Calculated properties

compound  symmetry  system  functional  remark  result
Zn3InGaO6  R3m  -  r²SCAN  -  hull distance 14 meV/atom; cohesion energy 4.22 eV per atom; crystal density 6.13 g/cm^3
Sr2DyNbO6  P21/c  O vacancy, site 4e at 0.18 0.02 0.27  DD-RSH-CAM  further charges may be stable; 4f levels left out  (2+/+) thermodynamic transition level above the valence band edge 4.49 eV; (2+/+) thermodynamic transition level below the conduction band edge 1.67 eV; (+/0) thermodynamic transition level above the valence band edge 5.24 eV; donor ionization energy (+/0) 0.92 eV
BaAu2P4  Fddd  point defect V_P⁰, P-rich  r²SCAN  -  formation enthalpy 1.74 eV
ErMoB4(100) surface  Pbam  terminated by B (out of ErMoB), with B, ErMo (out of ErMoB) and B beneath  r²SCAN  -  work function φ 4.40 eV
YMgCu4  F-43m  tin dissolved at low concentration  r²SCAN  it replaces Mg  solution energy E_sol at solute saturation 0.53 eV; ΔV 1.2 Å³ per solute atom
dhcp La  P63/mmc  (10-12) surface, ending in La over 2 La  r²SCAN  -  surface energy γ 0.76 J/m2
AlSb  -  point defect V_Sb  r2SCAN+rVV10 with HSE06 band edges  further charges may be stable  emission FWHM at 300 K for electron capture in charge state 0 0.34 eV
NbFeSb  F-43m  (100) surface, ending in half a plane of Fe over NbSb, from the bulk band edges  r²SCAN  -  ionization potential (IP) 4.06 eV
Ag2MnAlSe4(110) surface  I-4  terminated by half a plane of Se, with Se and AgMn beneath  r2SCAN+rVV10  -  work function φ 5.77 eV
Si  -  Te_Si–Si_i pair  HSE06  the host may rearrange around Te_Si–Si_i(0)  magnetic moment (q = 0) 0 μB
double perovskite Sr2InTaO6  -  point defect Ti_Ta  r2SCAN with HSE06 band edges  further charges may be stable  unpaired electron count at charge +1 0.00; unpaired electron count at charge 0 1; unpaired electron count at charge -1 0.00; unpaired electron count at charge -2 1
4H-SiC  -  H_i migration, +1 charge state  r²SCAN  this method missed its lab check  E_mig (within the (0 0 1) plane) 0.54 eV